First-principles data

DFT-r2SCAN gives tetragonal RbAu4Ga4 (I4/m) an interband ε2 (3 eV) of 12 and an interband ε2 (5 eV) of 4.1.
DFT-r2SCAN predicts that TiVZn2 (P4/mmm) has an interband ε2 (0.5 eV) of 56, an interband ε2 (0.75 eV) of 42, an interband ε2 (1 eV) of 40, an interband ε2 (1.25 eV) of 31, an interband ε2 (1.5 eV) of 23 and an interband ε2 (2 eV) of 21.
DFT-r2SCAN predicts that tetragonal NiRh3Pt4 (I4/mmm) has an interband ε2 (3 eV) of 14 and an interband ε2 (5 eV) of 4.6.
DFT-r2SCAN predicts that Ru2ZrGa (P4/mmm) has an interband ε2 (0.5 eV) of 35, an interband ε2 (0.75 eV) of 19, an interband ε2 (1 eV) of 7.6, an interband ε2 (1.25 eV) of 10, an interband ε2 (1.5 eV) of 13 and an interband ε2 (2 eV) of 13.
DFT-r2SCAN predicts that monoclinic Ba2Pt6ZnAs (C2/m) has an interband ε2 (3 eV) of 13 and an interband ε2 (5 eV) of 5.1.
DFT-r2SCAN predicts that orthorhombic Ni2Pd4As3 (Amm2) has an interband ε2 (0.5 eV) of 59, an interband ε2 (0.75 eV) of 30, an interband ε2 (1 eV) of 25, an interband ε2 (1.25 eV) of 23, an interband ε2 (1.5 eV) of 22 and an interband ε2 (2 eV) of 18.
DFT-r2SCAN predicts that tetragonal Ca3AuZn2 (P4/mmm) has an interband ε2 (0.5 eV) of 56, an interband ε2 (0.75 eV) of 20, an interband ε2 (1 eV) of 9.3, an interband ε2 (1.25 eV) of 5.8, an interband ε2 (1.5 eV) of 4.3 and an interband ε2 (2 eV) of 3.5.
DFT-r2SCAN gives rhombohedral BaAg2Au (R-3m) an interband ε2 (0.5 eV) of 51, an interband ε2 (0.75 eV) of 39, an interband ε2 (1 eV) of 30, an interband ε2 (1.25 eV) of 16, an interband ε2 (1.5 eV) of 10 and an interband ε2 (2 eV) of 6.9.